1. sinoite (disilicon dinitride oxide), Ru<sub>i</sub> defect: r²SCAN (remark: the spin is unsure; a lower state may be missing) μ_Ru in the PAW sphere at defect charge state q = +2 1.79 μB, μ_Ru in the PAW sphere at defect charge state q = +1 0.89 μB, μ_Ru in the PAW sphere at defect charge state q = -1 0.93 μB, μ_Ru in the PAW sphere at defect charge state q = -3 0.28 μB